Computed values

At the TASK level, a Zn vacancy with added H near the interface of amorphous Al2O3 on ZnO(11-20) (2.3 Å from interface 1 on the ZnO side) (remark: one site in one model; the same calculation in HSE06 missed its lab check) shows a trap energy ET − EV for the 0/-1 transition, with respect to the ZnO valence band of 0.09 eV.